First-principles data

[r2SCAN+rVV10] Rb4As2Se5 in Cm, #8: b-axis hole effective mass = 2.1 m_e, effective hole mass along a direction tilted 14° from the normal to the a–b plane = 2.8 m_e, hole band mass in a direction inclined at 14° to [100] = 6.4 m_e
[r2SCAN+rVV10] As2TeSe2 in R3m, #160: hole effective mass m_h* in the (001) plane = 0.37 m_e, hole effective mass along c = 0.32 m_e
[r2SCAN] TbHoSi2O7 in C2: m_h* at 3° from [10−1] = 1.8 m_e, b-axis hole effective mass = 4.9 m_e, m_h* at 19° from [101] = 4.9 m_e
[r2SCAN+rVV10] RbBiSiS4 in P21/c, #14: b-axis hole effective mass = 1.3 m_e, valence-band hole effective mass at an angle of 17° to the reciprocal axis a* = 3.6 m_e, hole effective mass at 17° from the c axis = 6.7 m_e
[r2SCAN+rVV10] Fr2PdSe2 in Immm, #71: b-axis hole effective mass = 0.70 m_e, hole effective mass along a = 1.1 m_e, hole effective mass along c = 1.3 m_e
[r2SCAN+U] yttrium manganate (YMnO3) in P21/m, #11: valence-band hole effective mass at an angle of 10° to the reciprocal axis a* = 5.5 m_e, b-axis hole effective mass = 7.1 m_e, hole effective mass at 10° from the c axis = 10 m_e
[r2SCAN] RaSiN2 in Cmce, #64: hole effective mass along a = 0.66 m_e, hole effective mass along c = 3.1 m_e, b-axis hole effective mass = 15 m_e
[r2SCAN+rVV10] C18H24CuN2O16S2 in P-1, #2: valence-band hole effective mass at an angle of 2° to the reciprocal axis a* = 11 m_e